Calculated properties

Y3Ag2Al7 (R-3m) was studied in r2SCAN meta-GGA, where its heat of formation equals -0.5 eV per atom.
trigonal V2C (P-3m1) was studied in SevenNet-l3i5 (machine-learned potential), where its polycrystalline shear modulus in the Voigt-Reuss-Hill approximation equals 75.39 GPa, its modulus of elasticity (Hill average) equals 201.8 GPa, its C11 equals 317.5 GPa, its C12 equals 127.0 GPa, its C13 equals 157.1 GPa and its C33 equals 365.4 GPa.
Within PET-OMat-S (machine-learned potential), orthorhombic Na4KI5 (Immm) is found to have an average volume per atom of 37 Å3/atom.
Within DFT (PBEsol), tetragonal W2LaSi2C (P4/mmm) is found to have an average volume per atom of 16 Å3/atom.
Within PET-OMat-S (machine-learned potential), WC-type ZrSe is found to have a polycrystalline shear modulus in the Voigt-Reuss-Hill approximation of 76.68 GPa, a modulus of elasticity (Hill average) of 188.2 GPa, a C11 of 175.0 GPa, a C12 of 60.69 GPa, a C13 of 85.13 GPa and a C33 of 248.8 GPa.
orthorhombic PdNiNa2Cs2Se4 (Pmm2) was studied in AM05+U, where its directionally averaged hole effective mass (harmonic mean) equals 0.746 m₀.
Within HSE06 hybrid DFT, monoclinic Cd3Zn2SeTe4 (Cm) is found to have a calculated minimum vertical band gap of 1.640 eV.
monoclinic Cd2PbSeTe2 (Cm) was studied in WC, where its directionally averaged hole effective mass (harmonic mean) equals 0.642 m₀.
rhombohedral VAg3S3Te (R3m) was studied in HSE06 hybrid DFT, where its calculated bandgap equals 1.6 eV.
ZnHg3STe3 (Pmm2) was studied in HSE06 hybrid DFT (remark: doubtful: it includes the strain energy of another functional's geometry), where its heat of formation equals -0.3 eV per atom.
Within DFT (PBEsol), tetragonal Al3Ni2Cr (P4/mmm) (remark: not the ground state) is found to have a heat of formation of -0.4 eV per atom.
Within TASK, trigonal BiInKH (P3m1) is found to have a calculated bandgap of 0.8 eV.
Fe7Si2O12 (C2/c) was studied in rMS-RPBEl, where its heat of formation equals -1.5 eV per atom.
tetragonal Ga2Ag2Y (I4/mmm) (on the lattice of YAg2Al2) was studied in DFT (PBEsol), where its N(E) within ~0.2 eV of E_F equals 0.480 states/eV per atom.
Within GAM, monoclinic WMnMg2O6 (P2_1/c) (spins alternating (001) planes) is found to have a magnetization M of 0.0 Bohr magnetons per atom.
trigonal Mo2STe3 (P3m1) was studied in DFT-LDA, where its average volume per atom equals 22 Å3/atom.